BeMgSe2(010) slab (Cm, monoclinic), slab thickness = 7.7 Å
functional: DFT (PBEsol)
ionization potential (IP): 6.08 eV